First-principles data

We ran DFT-r2SCAN on orthorhombic O10 Pb2 Rb1 Ta3 (No. 38) and found that its volume is 15.0 Å³ per atom.
We ran DFT-PBEsol on CaNiN (P4/mmm) and found that its density is 4.30 g/cm³ and its states at Fermi level is 0.47 per eV per atom.